HgBe3S2Se2 (#25), +1.6% biaxial strain parallel to (001), zero out-of-plane strain by HISS -> calculated Eg^dir 2.771 eV
Mg3BN3 (P4/mmm), at 5 GPa by PBEsol -> Hill shear modulus 47.01 GPa, Hill Young's modulus EH 126.7 GPa, single-crystal elastic constant C11 310.0 GPa, single-crystal elastic constant C12 40.03 GPa, single-crystal elastic constant C13 62.74 GPa
ZrTiTe4 (P2/m), +2.4% biaxial strain in the (100) plane by LDA -> lowest q = 0 optical phonon frequency ν_opt (minus sign if imaginary) 79.74 cm^-1
MoWSi2C4 (#156) by PET-OMAD-S (machine-learned potential) (remark: without LO-TO splitting) -> highest Γ-point phonon frequency 792 cm^-1
Ag-Au-In compound AgAuIn2 (#164), with the lattice vectors of PdAuIn2 by HSE06 -> average DOS within approximately ±0.2 eV of the Fermi level 0.350 states/eV per atom, avg. Fermi velocity vF 11.96 10⁵ m/s
InAl2PSb2 (#156) by PBEsol -> ΘD (elastic) 271.1 K
hafnium molybdenum nickel silicide (HfMoNiSi2) (#119) by r2SCAN (remark: without LO-TO splitting) -> highest Γ-point phonon frequency 513 cm^-1
CaGe4O9 (#5) by PBE0-1/3 -> calculated bandgap 6.78 eV
ordered Ga0.2In0.8N (#87) by PBEsol -> cell volume per atom 11.9 Å3/atom
aluminum niobium oxide (AlNbO4) (#216) by HSE06 -> mass per unit volume 2.176 g/cm^3, avg. NN distance rNN 1.760 Å, unit-cell parameter a 8.249 Å, average distance from the Al site to its 4 nearest neighbors 1.747 Å
Ba-Hf-Au-Ga compound BaHfAu2Ga2 (#38) by BEEF-vdW -> average DOS within approximately ±0.4 eV of the Fermi level 0.487 states/eV per atom
Zr-Ta-Cu-Au compound Zr4Ta4CuAu3 (#107) by MACE-MPA-0 (machine-learned potential) -> cell volume per atom 19.1 Å3/atom
vanadium sulfide (V2S5) (#11) by PET-MAD-S 1.6+D3(BJ) (machine-learned potential) -> lowest q = 0 optical phonon frequency ν_opt (minus sign if imaginary) 40.45 cm^-1
HfSn3SSe7 (#156), under biaxial strain of +1.2% in the (0001) plane by r²SCAN+D3(BJ) -> E_strain 3.144 meV/atom, direction-averaged in-plane stress σip (positive for tension) 1.599 GPa
Zr-Ag compound Zr2Ag3 (#129), under biaxial strain of +1% in the (100) plane by HSE06 -> average DOS within approximately ±0.2 eV of the Fermi level 0.489 states/eV per atom, E_strain 0.946 meV/atom, direction-averaged in-plane stress σip (positive for tension) 0.833 GPa
yttrium thallium selenide (YTlSe2) (#194), +2% biaxial strain parallel to (0001), zero out-of-plane strain by DD-PBE0 -> calculated bandgap 1.97 eV